Calculated properties

tetragonal Ba<sub>2</sub>Mg<sub>3</sub>AgSn<sub>4</sub> (#115) / r2SCAN / resistivity times mean free path along worst axis 54.9 ×10⁻¹⁶ Ω m²
triclinic Mn<sub>3</sub>Fe<sub>5</sub>O<sub>12</sub> (#1) / r2SCAN+U / mean electron mass 19.00 m_e
15R-zinc sulphide (#160) / r2SCAN shifted to the HSE06 gap / refractive index at long wavelengths 2.28 / electronic permittivity 5.20 / refractive index at 589 nm 2.37 / birefringence at long wavelengths 0.014 / birefringence at 589 nm 0.016 / Abbe number 20; vs observed: ZnS (phase not stated): refractive index = 2.356 (298 K), electronic permittivity = 5; ZnS (wurtzite, P63mc): size of the birefringence = 0.004 (single crystal, at 1400 nm)
C18H14Cl4CuN4O10 (P-1) / HSE06 / sizes of the largest moments within atomic spheres (Cu) 0.79 μB
tetragonal Sr<sub>2</sub>CuO<sub>2</sub>ICl (#107) / r2SCAN+rVV10 / hole mass (in the ab plane) 0.40 m_e
CaGaGe (Pnma) / r2SCAN / mean Bader charge (Ca) 1.35 e / mean Bader charge (Ga) -0.20 e / mean Bader charge (Ge) -1.15 e
orthorhombic Cs<sub>2</sub>ZrBi<sub>2</sub> (#72) / r2SCAN+rVV10 / mean Bader basin volume (Cs) 45.4 Å³ / mean Bader basin volume (Zr) 20.1 Å³ / mean Bader basin volume (Bi) 64.4 Å³
Cs₂IrCl₂F₄ (I4/mmm) / r2SCAN+rVV10 / effective density of valence states at 300 K 2.1e+20 per cm³ / distance to the next valence band of its spin 0.00 eV / distance to the valence top of the other spin 0.21 eV
monoclinic palladium disulfide (#12) / r2SCAN+rVV10 / elastic constant (C11) 34.4 GPa / elastic constant (C12) 29.1 GPa / elastic constant (C13) 33.1 GPa / elastic constant (C22) 156 GPa / elastic constant (C23) 58.4 GPa / elastic constant (C33) 124 GPa
monoclinic Ca<sub>2</sub>ZnRuO<sub>6</sub> (#12) / r2SCAN / states at the Fermi level per eV per atom of its element (Ca 3d) 0.060 / states at the Fermi level per eV per atom of its element (Zn 3d) 0.044 / states at the Fermi level per eV per atom of its element (Ru 4d) 1.61 / states at the Fermi level per eV per atom of its element (O 2p) 0.41
orthorhombic NpH<sub>2</sub>Br<sub>6</sub> (#58) / r2SCAN+rVV10 / electron density of states mass 24 m_e / effective density of conduction states at 300 K 3e+21 per cm³ / distance to the next conduction band of its spin 0.00 eV / hole mass 9.9 m_e / hole density of states mass 9.0 m_e / effective density of valence states at 300 K 6.7e+20 per cm³
cubic Y<sub>4</sub>ZnSb (#216) / r2SCAN / electrons per atom (filled shells, Y 4d) 2.2 / band centre from the Fermi level (filled shells, Y 4d) -1.46 eV / electrons per atom (filled shells, Zn 3d) 9.9 / band centre from the Fermi level (filled shells, Zn 3d) -7.06 eV / electrons per atom (filled shells, Sb 5s) 1.5 / band centre from the Fermi level (filled shells, Sb 5s) -9.85 eV
orthorhombic Sr<sub>3</sub>Ga<sub>11</sub> (#71) / r2SCAN / colour CIELAB (L*) 83 / colour CIELAB (a*) 0.00 / colour CIELAB (b*) 0.00 / colour CIELAB (C*) 0.00
triclinic VP<sub>2</sub>O<sub>7</sub> (#2) / r2SCAN+U / mean Bader charge (V) 2.36 e / mean Bader charge (P) 3.90 e / mean Bader charge (O) -1.45 e
tetragonal UCuP<sub>2</sub> (#139) / r2SCAN / interband ε2 (3 eV) 14 / interband ε2 (5 eV) 12
PbPdBr6 (C2/c) / r2SCAN + SOC / valence spin splitting 0.00 meV / valence spin splitting coefficient α 0.00 eV Å / conduction spin splitting 0.00 meV / conduction spin splitting coefficient α 0.00 eV Å